First-principles data

Compound	Space group	System	Functional	Result
sodium lanthanum indium selenide Na2LaInSe4	P2/m, monoclinic	-	r²SCAN0	calculated smallest direct gap 2.349 eV
KORbSb2Sc2	I4mm, tetragonal	-	SevenNet-l3i5 (machine-learned potential)	volume 27.3 Å³ per atom
vanadium niobium tantalum silicide VNb2TaSi4	Pmmm, orthorhombic	under an applied pressure of 12 GPa	vdW-DF-cx	density of states within about 0.2 eV of the Fermi level 0.550 states/eV per atom
AsCuSe	P2_1/m, monoclinic	-	PBEsol	density of states within about 0.2 eV of the Fermi level 0.523 states/eV per atom
SSeTi	C2, monoclinic	I212121 ordering	PET-OMAD-S (machine-learned potential)	volume 25.7 Å³ per atom
InNa4S8ScY2	C2/m, monoclinic	+3% biaxial strain parallel to (100)	r2SCAN	volume 22.5 Å³ per atom
FePSe	P2_1/c, monoclinic	-	B1WC	calculated smallest direct gap 1.618 eV
intermetallic AuIn2SnBi	P3m1, trigonal	+1.5% biaxial strain parallel to (0001)	HSE06	density of states within about 0.2 eV of the Fermi level 0.367 states/eV per atom
Rh4NiPt5	P3m1	-	r²SCAN+rVV10	net magnetic moment 0.82 μB per atom
Cs2F6InNa double perovskite	-	-	r2SCAN	calculated smallest direct gap 6.548 eV
intermetallic Mn3Pd7	C2/m, monoclinic	moments aligned ferromagnetically	PBEsol	density of states within about 0.4 eV of the Fermi level 0.852 states/eV per atom; spin polarisation near the Fermi level 22.65 %; largest spin moment on one atom 3.868 μB
As3Ga4InP2	Imm2, orthorhombic	-4.5% (001) biaxial strain, out-of-plane dimension fixed	PBEsol	mean electron effective mass 0.33 electron masses